DFT results

DFT-r2SCAN gives orthorhombic TaPtGe (space group No. 62) a colour CIELAB (L*) of 74, a colour CIELAB (a*) of 0.00, a colour CIELAB (b*) of 0.00 and a colour CIELAB (C*) of 0.00.
DFT-r2SCAN predicts that orthorhombic CaPd2P (space group No. 62) has a colour CIELAB (L*) of 72, a colour CIELAB (a*) of 4, a colour CIELAB (b*) of 1 and a colour CIELAB (C*) of 4.
DFT-r2SCAN predicts that tetragonal V2Rh9Cu (space group No. 123) has a colour CIELAB (L*) of 90, a colour CIELAB (a*) of 0.00, a colour CIELAB (b*) of 1 and a colour CIELAB (C*) of 1.
DFT-r2SCAN predicts that orthorhombic LaIrAuAl5 (space group No. 44) has a colour CIELAB (L*) of 80, a colour CIELAB (a*) of 0.00, a colour CIELAB (b*) of 0.00 and a colour CIELAB (C*) of 1.
r2SCAN+rVV10 gives tetragonal LaSbTe (space group No. 129) a colour CIELAB (L*) of 59, a colour CIELAB (a*) of 2, a colour CIELAB (b*) of -13 and a colour CIELAB (C*) of 13.
DFT-r2SCAN predicts that orthorhombic Sr2Ni2Cu (space group No. 71) has a colour CIELAB (L*) of 76, a colour CIELAB (a*) of 1, a colour CIELAB (b*) of 1 and a colour CIELAB (C*) of 1.
DFT-r2SCAN gives tetragonal Ta4VSi3 (space group No. 140) a colour CIELAB (L*) of 79, a colour CIELAB (a*) of 2, a colour CIELAB (b*) of 2 and a colour CIELAB (C*) of 3.
DFT-r2SCAN predicts that orthorhombic AgScTe2O8 (space group No. 65) has a colour CIELAB (L*) of 45, a colour CIELAB (a*) of 4, a colour CIELAB (b*) of 1 and a colour CIELAB (C*) of 4.
DFT-r2SCAN predicts that cubic FeCo3 (space group No. 221) has a colour CIELAB (L*) of 84, a colour CIELAB (a*) of -1, a colour CIELAB (b*) of 7 and a colour CIELAB (C*) of 7.
DFT-r2SCAN gives ScTi2Sn (space group Cmcm) a colour CIELAB (L*) of 80, a colour CIELAB (a*) of 0.00, a colour CIELAB (b*) of 2 and a colour CIELAB (C*) of 2.
DFT-r2SCAN predicts that HfNi2As (space group P63/mmc) has a colour CIELAB (L*) of 73, a colour CIELAB (a*) of 1, a colour CIELAB (b*) of 4 and a colour CIELAB (C*) of 4.
DFT-r2SCAN gives orthorhombic La2Rh2Sn (space group No. 71) a colour CIELAB (L*) of 75, a colour CIELAB (a*) of 2, a colour CIELAB (b*) of 1 and a colour CIELAB (C*) of 2.
DFT-r2SCAN gives MgNb4Ir5 (space group P4/mmm) a colour CIELAB (L*) of 80, a colour CIELAB (a*) of -3, a colour CIELAB (b*) of -2 and a colour CIELAB (C*) of 3.
DFT-r2SCAN predicts that hexagonal La3PtCu2In3 (space group No. 189) has a colour CIELAB (L*) of 79, a colour CIELAB (a*) of -1, a colour CIELAB (b*) of -1 and a colour CIELAB (C*) of 1.
DFT-r2SCAN gives orthorhombic Y3Ir3Al (space group No. 63) a colour CIELAB (L*) of 76, a colour CIELAB (a*) of 4, a colour CIELAB (b*) of 5 and a colour CIELAB (C*) of 7.
DFT-r2SCAN predicts that tetragonal Sr2PdH6 (space group No. 139) has a colour CIELAB (L*) of 81, a colour CIELAB (a*) of -10, a colour CIELAB (b*) of 37 and a colour CIELAB (C*) of 39.
r2SCAN+rVV10 gives orthorhombic SrLa4As5 (space group No. 71) a colour CIELAB (L*) of 59, a colour CIELAB (a*) of -1, a colour CIELAB (b*) of 1 and a colour CIELAB (C*) of 1.
DFT-r2SCAN predicts that tetragonal ordered Mg0.75Zn0.25Pt3 (space group No. 123) has a colour CIELAB (L*) of 85, a colour CIELAB (a*) of -4, a colour CIELAB (b*) of 0.00 and a colour CIELAB (C*) of 4.
DFT-r2SCAN predicts that La3Rh2Au2Ge4 (space group Immm) has a colour CIELAB (L*) of 73, a colour CIELAB (a*) of 1, a colour CIELAB (b*) of 0.00 and a colour CIELAB (C*) of 1.
DFT-r2SCAN gives tetragonal Ca2RhCu3Ge4 (space group No. 115) a colour CIELAB (L*) of 82, a colour CIELAB (a*) of 0.00, a colour CIELAB (b*) of 18 and a colour CIELAB (C*) of 18.
DFT-r2SCAN predicts that CaCu12 (space group I4/mmm) has a colour CIELAB (L*) of 83, a colour CIELAB (a*) of 3, a colour CIELAB (b*) of 5 and a colour CIELAB (C*) of 6.
DFT-r2SCAN gives monoclinic Ba2Pt6GeSi (space group No. 12) a colour CIELAB (L*) of 78, a colour CIELAB (a*) of 0.00, a colour CIELAB (b*) of 0.00 and a colour CIELAB (C*) of 0.00.
DFT-r2SCAN gives tetragonal Ba5SnGe2 (space group No. 140) a colour CIELAB (L*) of 72, a colour CIELAB (a*) of -3, a colour CIELAB (b*) of 7 and a colour CIELAB (C*) of 7.
DFT-r2SCAN predicts that cubic RhCuZnIn (space group No. 216) has a colour CIELAB (L*) of 76, a colour CIELAB (a*) of -2, a colour CIELAB (b*) of 21 and a colour CIELAB (C*) of 21.
DFT-r2SCAN gives trigonal Sr2Cu7Al12 (space group No. 147) a colour CIELAB (L*) of 85, a colour CIELAB (a*) of 0.00, a colour CIELAB (b*) of 1 and a colour CIELAB (C*) of 1.
DFT-r2SCAN predicts that monoclinic Pd2Pt3Ga (space group No. 12) has a colour CIELAB (L*) of 85, a colour CIELAB (a*) of 0.00, a colour CIELAB (b*) of 5 and a colour CIELAB (C*) of 5.
DFT-r2SCAN gives tetragonal FeRh2Pt (space group No. 119) a colour CIELAB (L*) of 88, a colour CIELAB (a*) of 0.00, a colour CIELAB (b*) of 1 and a colour CIELAB (C*) of 1.
DFT-r2SCAN predicts that YNbRu2 (space group P4/mmm) has a colour CIELAB (L*) of 80, a colour CIELAB (a*) of -4, a colour CIELAB (b*) of 4 and a colour CIELAB (C*) of 5.
DFT-r2SCAN gives tetragonal Ca5PdIn4 (space group No. 123) a colour CIELAB (L*) of 82, a colour CIELAB (a*) of 6, a colour CIELAB (b*) of 8 and a colour CIELAB (C*) of 9.
DFT-r2SCAN predicts that cubic La2AgSn (space group No. 225) has a colour CIELAB (L*) of 77, a colour CIELAB (a*) of -1, a colour CIELAB (b*) of -2 and a colour CIELAB (C*) of 2.
DFT-r2SCAN predicts that cubic ordered Ta0.5Nb0.5 (space group No. 221) has a colour CIELAB (L*) of 72, a colour CIELAB (a*) of 5, a colour CIELAB (b*) of -4 and a colour CIELAB (C*) of 6.
DFT-r2SCAN predicts that hexagonal HfRh6Ge4 (space group No. 187) has a colour CIELAB (L*) of 77, a colour CIELAB (a*) of 0.00, a colour CIELAB (b*) of 3 and a colour CIELAB (C*) of 3.